Within GGA-PBEsol, ZnCd2Al2Se6 in P1, No. 1 is found to have a longitudinal sound velocity v_l (polycrystalline) of 3.565 km s⁻¹, a polycrystalline transverse sound velocity of 1.914 km s⁻¹ and an elastic Debye temperature θ_D of 215.5 K.